Calculated properties

three-step thermal ALD of Ru on the Ru(0001) surface with sequential RuOF<sub>4</sub>, NH<sub>3</sub> and H<sub>2</sub> exposures, doses: 10 Pa for 2 s then 100 Pa for 10 s then 100 Pa for 10 s, with 5 s purges / a mean-field microkinetic model on optB88-vdW//rev-vdW-DF2 (worse than guessing on published processes) (remark: this model missed its lab check; depends on steps whose barriers are unknown; self-limited growth) / net growth per cycle of ruthenium at a deposition temperature of 400 °C: 0.69 atoms/nm²
β-Si3N4 in P63/m, Sb on Si's site, charge +1, atom: Si with 4 N at 1.71 to 1.75 Å, 3.0 Å from the defect / HSE06 ΔSCF on r²SCAN geometries (remark: such values missed their lab check; the frozen core may make Si's shifts 10 to 20% too large) / Si 2p BE shift vs. pristine crystal: 0.60 eV
the reaction RhCl(CO)* → RhCl* + CO* on Rh(111) precovered with 7.9 O per nm², 1.01 nm² cell / harmonic transition-state theory on optB88-vdW//rev-vdW-DF2 (remark: the same calculation in rev-vdW-DF2 missed its lab check on clean surfaces' barriers; the layer rearranges into a higher form than its reference, and a lower one may exist; the barrier may be too high, as the path starts above the reactants' lowest state; the search may have missed a lower arrangement of the layer) / 200 °C forward rate constant, log10(k/s⁻¹): 1.9 / 300 °C forward rate constant, log10(k/s⁻¹): 3.8 / 400 °C forward rate constant, log10(k/s⁻¹): 5.1 / log10 k<sub>b</sub> (s⁻¹ per site, unit coverages) at 300 °C: 5.6
shorted metal-ferroelectric-metal structure of Pca2_1 Hf<sub>0.5</sub>Zr<sub>0.5</sub>O<sub>2</sub>(001) with Mo(110) as top and bottom electrodes, 8 cation planes thick, ordered alloy, bcc Mo strained to fit the film, abrupt single-domain model, polarization counted from cubic fluorite, with Ti in place of all the outermost cations at its top interface, polarized away from the top interface, planes counted from the interface that the polarization points away from / r²SCAN+rVV10 (remark: not checked against measurements) / cation ⟨q<sub>Bader</sub>⟩ in cation layer 7: 2.66 e / cation ⟨q<sub>Bader</sub>⟩ in cation layer 8: 2.26 e
fragmentation of a C6 chain adsorbed on Al-terminated RuAl(100) into 2 surface-bound CCC species, chain-C6: a chain of bare carbon atoms / harmonic transition-state theory on r²SCAN+rVV10//rev-vdW-DF2 (remark: the same calculation in rev-vdW-DF2 missed its lab check on barriers) / 200 °C forward rate constant, log10(k/s⁻¹): -4.6 / 300 °C forward rate constant, log10(k/s⁻¹): -1.8 / 400 °C forward rate constant, log10(k/s⁻¹): 0.2 / log10 k<sub>b</sub> (s⁻¹ per site, unit coverages) at 300 °C: 10.6
IGZO in P2/m, (W<sub>In</sub> + V<sub>Ga</sub>) complex, Ga and Zn ordered in rows, charge +2, spin 1, on the In site with 6 O at a mean 2.19 Å, about C1 symmetry, nucleus: Zn with 4 O at 1.92 to 2.00 Å, 4.09 Å from the atom with the most spin / DD-PBE0 on HSE06 geometries / integrated spin magnetization in the atom's Voronoi volume: 0.017 electrons
bond-breaking step NH<sub>3</sub>* → NH<sub>2</sub>* + H* on fluorine-precovered iridium (111), 7.8 F nm⁻², 1.03 nm² surface supercell / harmonic transition-state theory on r²SCAN+rVV10//rev-vdW-DF2 (remark: the same calculation in rev-vdW-DF2 missed its lab check on clean surfaces' barriers; any barrier to entering the layer is left out) / log10 of the unblocked reaction probability per gas-surface encounter at 300 °C (no blocking by the layer): 0.0
OH-covered Cu<sub>2</sub>O(100) (5.6 bridging OH per nm²), a model for native Cu oxide, tricarbonyl(trimethylenemethane)ruthenium adsorbed on a full inhibitor layer of ethanol (bound by EtOH + OH* → C2H5O* + H2O; 5.6 per nm²), less one molecule per cell,, 1.43 nm² surface unit cell / transition-state theory on r²SCAN+rVV10 (remark: not checked against measurements; with estimated vibrations) / Arrhenius activation energy E<sub>a</sub>,des for desorption of the intact molecule, T = 250 °C: 0.53 eV / log10 of the frequency factor for molecular desorption in s⁻¹ at 250 °C: 17.6 / log10 k<sub>des</sub> (k<sub>des</sub> in s⁻¹) for desorption of the intact molecule at 150 °C: 11.2 / log10 k<sub>des</sub> (k<sub>des</sub> in s⁻¹) for desorption of the intact molecule at 250 °C: 12.5
Si(111) covered by 1 ML H (one per top Si atom), etch step (*Si)SiCl3 + Cl2(g) → *SiCl + SiCl4(g) (Cl2 breaking the last Si-Si back bond), surface unit cell of 1.15 nm² / r²SCAN+rVV10 (remark: not checked against measurements) / adsorption energy before reaction (negative if bound): -0.27 eV / E<sub>rxn</sub>, isolated reactants to isolated products: -3.32 eV / ΔE<sub>rxn</sub> (separated reactants → adsorbed products, before desorption): -3.49 eV / reaction energy of the product desorption step: 0.17 eV
SiO<sub>2</sub> on a Si(001) substrate (model #3), Si dangling bond (backed by three Si, a centre of the Pb family) near the interface, Si side of interface 1, d = 0.9 Å / TASK (remark: one site in one model; the same calculation in HSE06 failed its lab check) / thermodynamic charge-state transition energy (0/-1) from the top of the silicon valence band: 0.57 eV
AlN (wurtzite), Zn content 16.7% and Zr content 16.7% of cation sites, (0001) film, +2% biaxial strain, one Al<sub>32</sub>Zn<sub>8</sub>Zr<sub>8</sub>N<sub>48</sub> SQS, single-domain / r2SCAN (remark: not checked against measurements) / piezoelectric coefficient e<sub>33</sub>: 2.57 C m⁻² / piezoelectric coefficient e<sub>31</sub>: -0.50 C m⁻² / piezoelectric coefficient e<sub>15</sub>: -0.16 C m⁻² / e<sub>31</sub>,eff of a substrate-clamped thin film: -1.82 C m⁻²
α-quartz silica, (As<sub>Si</sub> + F<sub>O</sub>) complex, charge -2, atom: F with 1 Si at 1.74 Å, part of the defect / PBEsol ΔSCF on r²SCAN geometries (remark: such values missed their lab check, which had only other elements) / F 1s binding energy minus that of fluorine substituting for oxygen in charge state +1: -7.49 eV
monoclinic ZrO<sub>2</sub>(-111), hydroxylated (4.5 bridging OH per nm²), reaction [C6H6N]* + Ru(EtCp)2 → EtCp* + [C6H6N]Ru(EtCp)* (Ru(EtCp)2 = bis(ethylcyclopentadienyl)ruthenium) at a full inhibitor layer of aniline (bound by aniline + OH* → C6H6N* + H2O; 2.3 per nm²), 1.33 nm² surface unit cell / r²SCAN+rVV10 (remark: not checked against measurements) / ΔE, separated reactants → adsorbed products: 0.95 eV
WFCl<sub>5</sub>⁻(g) → WCl<sub>5</sub>(g) + F⁻(g) / ωB97M-V//ωB97X-D3(BJ) (remark: not checked against measurements; far from the other functionals) / E<sub>diss</sub> at 0 K: 4.67 eV
t-Hf<sub>0.5</sub>Zr<sub>0.5</sub>O<sub>2</sub> (100) slab in vacuum (P42/nmc, 8 cation layers), indexed using lattice parameters 3.6, 3.6 and 5.2 Å, alternating planes of hafnium and zirconium, uptake of 1 H<sub>2</sub>O per 37 Å² cell on each face / r²SCAN+rVV10 (remark: not checked against measurements; it may have no barrier to the lower form; sensitive to the arrangement of H; only metastable) / effective coordination number CN_eff for cation plane 1, starting from the termination with the higher vacuum level: 5.7 / effective coordination number CN_eff for cation plane 2, starting from the termination with the higher vacuum level: 6.3 / effective coordination number CN_eff for cation plane 3, starting from the termination with the higher vacuum level: 7.1 / effective coordination number CN_eff for cation plane 4, starting from the termination with the higher vacuum level: 6.8 / effective coordination number CN_eff for cation plane 5, starting from the termination with the higher vacuum level: 7.0 / effective coordination number CN_eff for cation plane 6, starting from the termination with the higher vacuum level: 6.6
amorphous InGaZnO_x (In/Ga/Zn molar ratio 2/1/2), In atom (neighbours O at 2.08, 2.13, 2.19, 2.26, 2.28 and 2.29 Å; nearest metal Ga at 3.00 Å; 3.1 Å from the defect) at interstitial H (charge +1; as a hydroxyl; nearest metals Ga at 2.3 Å, Ga at 2.3 Å, Zn at 2.7 Å, In at 2.8 Å and Zn at 3.0 Å) / HSE06 ΔSCF on r²SCAN geometries (remark: not checked against measurements; a learned potential made the glass; without the cell's charged background, about 0.2 eV higher per unit of positive charge) / core-electron binding energy shift ΔCEBE of In 3d from the In mean in the defect-free film: -0.10 eV
SiHI_ad → SiH_ad + I_ad on PtSi (011) (Si-terminated, axes b < a < c) / rev-vdW-DF2 (remark: this method missed its lab check) / E<sub>a</sub> from the adsorbed reactant: 0.18 eV
polar dissociation of an isolated RhBr(CO)<sub>3</sub> molecule to Rh(CO)<sub>3</sub>⁺ and Br⁻ by electron impact / ωB97M-V//ωB97X-D3(BJ) (remark: not checked against measurements) / thermodynamic energy threshold E<sub>thr</sub> at 0 K: 7.21 eV
wurtzite AlN with Zn on 25% of the cation sites and Ti on 25% of the cation sites, stress-free, one quasi-random Al24Zn12Ti12N48 cell / PBEsol (remark: the same calculation in r2SCAN+rVV10 missed its lab check) / squared thickness-mode coupling factor k_t²: 8.1 %
gas-phase dissociative electron attachment e⁻ + Mg(OH)(OiPr) → Mg(OH)⁻ + OiPr / PBE0-D3(BJ)//ωB97X-D3(BJ) (remark: not checked against measurements) / thermodynamic energy threshold E<sub>thr</sub> at 0 K: 2.72 eV
gaseous InMeBr2, name: dibromo(methyl)indium / binary-encounter-Bethe (BEB) theory on Hartree-Fock orbitals with an ωB97M-V threshold (remark: not checked against measurements) / maximum total EI cross section: 14.4 Å² / energy of the electron-impact ionisation cross-section maximum: 67 eV
interstitial H in amorphous In-Ga-Zn oxide (In:Ga:Zn = 1:3:2), mean over samples / HSE06 (relaxed in HSE06) (remark: a learned potential made the glass; the activation energy is too high, to judge by measurements) / long-range migration barrier from the lowest-energy site, charge state +1: 1.37 eV
wurtzite gallium nitride in P6<sub>3</sub>mc, Hf<sub>Ga</sub> / HSE06 / d<sub>min</sub>(Hf–N), q = +1: 2.02 Å / Δr(Hf) from the lattice site, q = +1: 0.04 Å
gas-phase reaction P(NMe2)3 + HF → PF(NMe2)2 + HNMe2 / ωB97M(2)//PBE0-D3(BJ) (remark: not checked against measurements) / reaction enthalpy change, ΔH<sub>rxn</sub> (298 K): -48.6 kJ mol⁻¹